First-principles data

- CsCl2 in C2/m, (010) surface, 9.4 Å film: PET-OMat-S (machine-learned potential) surface energy 0.18 J/m2
- Zr4SiC2P in P-6m2, (11-20) surface, 8.4 Å film: PET-OMat-S (machine-learned potential) surface energy 1.75 J/m2